Simulation summary

frankdicksonite (BaF₂), substitutional cesium impurity at the barium site, site fraction 1/8 by PBEsol => substitutional energy 6.80 eV
CaNi₂Ga [C2/m], substitutional sodium impurity at the calcium site (20-fold site), site fraction 1/9 by SevenNet-l3i5 (machine-learned potential) => substitutional energy 0.99 eV